In5CuCa [P4/mmm, no. 123]; optPBE-vdW; volume 24.9 Å³ per atom
YTeH [P-6m2, no. 187]; MS-PBEl; volume 19.7 Å³ per atom